First-principles data

## Si, N-Sn pair (N_{i}–Sn_{Si}), charge -1, Cs symmetry, local vibrational mode: the highest of 3
DFT (r2SCAN) results
harmonic wavenumber: 914 cm-1
harmonic wavenumber (64-site cell, one k-point): 918 cm-1
harmonic wavenumber (¹⁵N in place of ¹⁴N at the defect's N): 889 cm-1

## Ge, H-F pair (H_{i}–F_{i}), at the measured lattice, charge 0, C3v symmetry, local vibrational mode: the highest of 3, mainly a stretch of Ge-H
DFT (r2SCAN) results
remark: the structure may be metastable in r2SCAN; rough, as the stretch pulls hard on its neighbours
harmonic wavenumber: 2060 cm-1
harmonic wavenumber (64-site cell, one k-point): 2063 cm-1
harmonic wavenumber (D in place of the defect's H): 1463 cm-1

## α-quartz SiO2 (space group P3221), Sn-C pair (Sn_{Si}–C_{Si}), charge +1, C1 symmetry, local vibrational mode: the 2nd highest of 2
RPBE at r²SCAN's lattice results
remark: its lab check passed, but had no case like this
harmonic wavenumber: 1422 cm-1

## 4H-SiC (space group P63mc), Cl-B pair (Cl_{C}–B_{C}), 4H polytype, charge 0, C1 symmetry, local vibrational mode: the only one, mainly a stretch of Si-B
DFT (r2SCAN) results
remark: may lie within the host's longitudinal optical band
harmonic wavenumber: 981 cm-1
harmonic wavenumber (¹⁰B in place of ¹¹B at the defect's B): 1015 cm-1
harmonic wavenumber (³⁰Si in place of ²⁸Si at a Si 1.85 Å from the defect's B): 977 cm-1

## 2H-WS2, H interstitial (H_{i}), 2H polytype, at the measured lattice, charge 0, Cs symmetry, local vibrational mode: the highest of 4, mainly a stretch of S-H
hybrid DFT (HSE06) results
remark: rough, as the stretch pulls hard on its neighbours
harmonic wavenumber: 1965 cm-1

## C (space group Fd-3m), H-N pair (H_{i}–N_{C}), charge 0, C3v symmetry, local vibrational mode: the 2nd highest of 2, a bend or wag of H across its bonds to C and N, 2-fold degenerate
RPBE at r²SCAN's lattice results
harmonic wavenumber: 1416 cm-1

## bare W(110), band of the up-and-down vibration of H bonded to three W (mixed with the in-plane vibration of H bonded to three W; 2 modes per cell) at the reacting site after the step H2 → H* + H* (H2 dissociates at a bond to H), 1.1 nm² cell
r²SCAN+rVV10 results
remark: such values missed their lab check in r2SCAN+rVV10; the product may have lower forms
harmonic wavenumber (intensity-weighted mean): 1256 cm-1
harmonic wavenumber with D in place of H: 888 cm-1

## α-Al2O3 (space group R-3c), H-Ga pair (H_{i}–Ga_{Al}), charge +1, C1 symmetry, local vibrational mode: the 3rd highest of 3, a bend or wag of H across its bond to O
PBEsol at r²SCAN's lattice results
remark: may lie within the host's longitudinal optical band
harmonic wavenumber: 924 cm-1

## ZnO, F-Cu pair (F_{O}–Cu_{Zn}), charge +1, Cs symmetry, local vibrational mode: the 2nd highest of 2, in a phonon gap
RPBE at r²SCAN's lattice results
remark: its lab check passed, but had no case like this
harmonic wavenumber: 295 cm-1

## hydroxylated monoclinic HfO2(-111), with 2.3 terminal OH and 2.3 bridging OH per nm², band of the bend of OH bonded to Hf (the higher in wavenumber of 2 such; one mode per cell) at the reacting site after the step O-H* + HfI4 → O-HfI3* + HI, 1.3 nm² cell
r²SCAN+rVV10 results
remark: such values missed their lab check in r2SCAN+rVV10; the product may have lower forms
harmonic wavenumber: 709 cm-1
harmonic wavenumber with D in place of H: 548 cm-1

## NH2/NH-terminated β-Si3N4(0001) (6.0 NH2 nm⁻², 6.0 NH nm⁻²), band of the rock of NH2 bonded to Si (one mode per cell) at the reacting site after the step N-HfCl3* + NH3 → N-HfCl2(NH2)* + HCl (earlier: HfCl4 binds at N-H and loses Cl as HCl), 1.5 nm² cell
rev-vdW-DF2 results
remark: such values missed their lab check in r2SCAN+rVV10; the product may have lower forms; less sure, as it couples to atoms that were held
harmonic wavenumber: 902 cm-1

## gaseous PtOBr2⁺, doublet, cation of: dibromooxoplatinum
ωB97X-D3(BJ) results
harmonic wavenumber (mode 1 of 6 in ascending order): 84 cm-1
harmonic wavenumber (mode 2 of 6 in ascending order): 123 cm-1
harmonic wavenumber (mode 3 of 6 in ascending order): 182 cm-1
harmonic wavenumber (mode 4 of 6 in ascending order): 306 cm-1
harmonic wavenumber (mode 5 of 6 in ascending order): 332 cm-1
harmonic wavenumber (mode 6 of 6 in ascending order): 928 cm-1

## bare Mo(110), band of the antisymmetric C-H stretch of CH2 bonded to C and S (mixed with the antisymmetric C-H stretch of CH3 bonded to C; one mode per cell) at the reacting site after the step EtSH → SEt* + H* (EtSH dissociates at a bond to H), 1.1 nm² cell
DFT-PBEsol results
remark: such values missed their lab check in r2SCAN+rVV10; the product may have lower forms
harmonic wavenumber: 3046 cm-1

## bixbyite In2O3 (space group Ia-3), C-Al pair (C_{O}–Al_{In}), charge +4, C1 symmetry, local vibrational mode: the 3rd highest of 7 found about its light atoms
DFT (r2SCAN) results
remark: its lab check passed, but had no case like this; further local modes may be missing
harmonic wavenumber: 817 cm-1
harmonic wavenumber (¹³C in place of ¹²C at the defect's C): 811 cm-1

## gaseous SiF(OH)⁻, doublet, anion of: fluoro(hydroxo)silicon
ωB97X-D3(BJ) results
remark: more diffuse functions might bind the anion more; the ion is at best metastable
harmonic wavenumber (mode 1 of 6 in ascending order): 116 cm-1
harmonic wavenumber (mode 2 of 6 in ascending order): 328 cm-1
harmonic wavenumber (mode 3 of 6 in ascending order): 635 cm-1
harmonic wavenumber (mode 4 of 6 in ascending order): 697 cm-1
harmonic wavenumber (mode 5 of 6 in ascending order): 846 cm-1
harmonic wavenumber (mode 6 of 6 in ascending order): 3872 cm-1

## amorphous InGaZnO4 with 6.9 OH per nm², band of the O-H stretch of OH bonded to two Zn (the lower in wavenumber of 2 such; one mode per cell), 1.2 nm² cell
DFT-PBEsol results
remark: such values missed their lab check in r2SCAN+rVV10; one small patch, and a learned potential made the glass
harmonic wavenumber: 3641 cm-1

## HfZrO4 (space group Pc), C on O's site next to C on O's site, polar orthorhombic phase, Hf and Zr in alternate (001) planes, charge +2, at a 3-fold site of O, C1 symmetry, local vibrational mode: the only one, mainly a stretch of C-C
RPBE at r²SCAN's lattice results
remark: its lab check passed, but had no case like this
harmonic wavenumber: 1848 cm-1

## zinc-blende ZnS, S on the Zn site (S_{Zn}), charge -1, C1 symmetry, local vibrational mode: the only one, mainly a stretch of S-S
PBEsol at r²SCAN's lattice results
remark: may depend on the cell's size and k-points
harmonic wavenumber: 383 cm-1

## β-Ga2O3, H-H pair (H_{i}–H_{i}), charge 0, Cs symmetry, local vibrational mode: the 2nd highest of 4, mainly a rattling of the whole H2 molecule
PBEsol at r²SCAN's lattice results
remark: the structure may be metastable in r2SCAN
harmonic wavenumber: 1103 cm-1

## AlN(0001) covered by 3/4 ML OH + 1/4 ML H2O at Al atop sites, band of the wag of OH2 bonded to Al (the lower in wavenumber of 2 such; one mode per cell), 1.0 nm² cell
r²SCAN+rVV10 results
remark: the slab has an unscreened polarization field; noisy force constants
harmonic wavenumber: 997 cm-1

## gaseous Ag(OH), name: hydroxosilver
ωB97X-D3(BJ) results
harmonic wavenumber (mode 1 of 3 in ascending order): 517 cm-1
harmonic wavenumber (mode 2 of 3 in ascending order): 754 cm-1
harmonic wavenumber (mode 3 of 3 in ascending order): 3877 cm-1

## GaN(0001) covered by 3/4 ML OH + 1/4 ML H2O at Ga atop sites, band of the O-H stretch of hydrogen-bonded OH bonded to Ga (one mode per cell), 1.0 nm² cell
rev-vdW-DF2 results
remark: the slab has an unscreened polarization field
harmonic wavenumber: 3500 cm-1

## gaseous IrI(CO), name: carbonyliodoiridium
ωB97X-D3(BJ) results
remark: a ground state's spin is unsure
harmonic wavenumber (mode 1 of 6 in ascending order): 20 cm-1
harmonic wavenumber (mode 2 of 6 in ascending order): 208 cm-1
harmonic wavenumber (mode 3 of 6 in ascending order): 406 cm-1
harmonic wavenumber (mode 4 of 6 in ascending order): 411 cm-1
harmonic wavenumber (mode 5 of 6 in ascending order): 490 cm-1
harmonic wavenumber (mode 6 of 6 in ascending order): 2157 cm-1

## uncovered (0001) face of ruthenium, band of the rock of CH3 bonded to N (mixed with the antisymmetric deformation of CH3 bonded to N; the highest in wavenumber of 4 such; 4 modes per cell) at the reacting site after the step Hf(NMe2)4 → Hf(NMe2)3* + NMe2*, 1.0 nm² cell
r²SCAN+rVV10 results
remark: such values missed their lab check in r2SCAN+rVV10; the product may have lower forms
harmonic wavenumber (intensity-weighted mean): 1265 cm-1
harmonic wavenumber with D in place of H: 1175 cm-1

## molybdenite (MoS2) (space group P63/mmc), H-Cl pair (H_{i}–Cl_{S}), 2H polytype, at the measured lattice, charge 0, Cs symmetry, local vibrational mode: the 3rd highest of 5, a bend or wag of H across its bonds to Mo and Cl
hybrid DFT (HSE06) results
harmonic wavenumber: 672 cm-1